Calculated properties

With r2SCAN, we obtain for Ba4Cu3SnO9 (barium copper tin oxide) (Pm-3n) a shear modulus of 58.5 GPa, a Young's modulus of 152 GPa, a Poisson ratio of 0.29, a density of 6.56 g/cm³, a hydrostatic bulk modulus of 123 GPa and a universal anisotropy index of 0.03.

Calculations on intermetallic MgAg6Zn5 (Immm) with r2SCAN yield a shear modulus of 27.6 GPa, a Young's modulus of 75.7 GPa, a Poisson ratio of 0.37, a density of 8.72 g/cm³, a hydrostatic bulk modulus of 99.3 GPa and a universal anisotropy index of 8.9.

Calculations on intermetallic LaMgNi2Zn2 (P-3m1) with r2SCAN yield a shear modulus of 34.7 GPa, a Young's modulus of 91.7 GPa, a Poisson ratio of 0.32, a density of 6.46 g/cm³, a hydrostatic bulk modulus of 83.9 GPa and a universal anisotropy index of 0.35.

With r2SCAN+U, we obtain for ZnCoFe4O8 (zinc cobalt iron oxide) (R3m) a shear modulus of 70.0 GPa, a Young's modulus of 187 GPa, a Poisson ratio of 0.33, a density of 5.27 g/cm³, a hydrostatic bulk modulus of 186 GPa and a universal anisotropy index of 0.47. When Co0.5Zn0.5Fe2O4 (alloy, Fd-3m) is measured, the Young's modulus is 164 GPa (polycrystal, sintered, measured density 5.19 g/cm3).

Calculations on intermetallic Ca2Zn12Al5 (R-3m) with r2SCAN yield a shear modulus of 45.8 GPa, a Young's modulus of 115 GPa, a Poisson ratio of 0.25, a density of 5.34 g/cm³, a hydrostatic bulk modulus of 77.4 GPa and a universal anisotropy index of 0.05.

With r2SCAN, we obtain for CaZr4O9 (calcium zirconium oxide) (C2/m) a shear modulus of 58.5 GPa, a Young's modulus of 156 GPa, a Poisson ratio of 0.33, a density of 5.24 g/cm³, a hydrostatic bulk modulus of 151 GPa and a universal anisotropy index of 1.3.

With r2SCAN+rVV10, we obtain for intermetallic Sr2In3Bi3 (Pmmm) a shear modulus of 18.1 GPa, a Young's modulus of 47.2 GPa, a Poisson ratio of 0.31, a density of 7.92 g/cm³, a hydrostatic bulk modulus of 40.5 GPa and a universal anisotropy index of 0.40.

With r2SCAN, we obtain for BiAuO2 (bismuth gold oxide) (P2_1/m) a shear modulus of 21.2 GPa, a Young's modulus of 57.2 GPa, a Poisson ratio of 0.35, a density of 10.4 g/cm³, a hydrostatic bulk modulus of 59.9 GPa and a universal anisotropy index of 2.3.